Computed values

Compound; System; Theory; Remark; Result
Si28B6P4O75 model of BPSG with three B and two P for every 14 Si; reaction P-O + HBr → P-Br + H-O of one molecule with one P-O bond, at one 1.58 Å bond picked as typical, with the attacked P bonded to 4 O, and the leaving O to 1 B and 1 P at an angle of 140° to the bond, in the product; r2SCAN+rVV10; "the glass is a bond-switching model; other bonds change too"; "leaving-group distance d(P–O_lg) at the attacked P 5.13 Å; P–Br_mol distance at the attacked P 2.13 Å; distance between the attacking molecule's bromine and the transferring hydrogen 3.09 Å; O(leaving)–H(transferred) distance 0.97 Å"
Si32P4O74 model of phosphosilicate glass with one phosphorus atom per eight silicon atoms; reaction P-O + H2S → P-SH + H-O of one molecule with one P-O bond, at one P–O bond, 1.58 Å long, picked to give a low transition state, the attacked P bound to 4 O and the leaving O bound to 1 P and 1 Si at 143° to the bond, taken at the TS; r2SCAN+rVV10; "the glass is a bond-switching model; other bonds change too; the highest of 2 saddles; a higher saddle may lie on the way"; "leaving-group distance d(P–O_lg) at the attacked P 2.16 Å; P–S_mol distance at the attacked P 2.09 Å; distance between the attacking molecule's sulfur and the transferring hydrogen 3.72 Å; O(leaving)–H(transferred) distance 1.70 Å"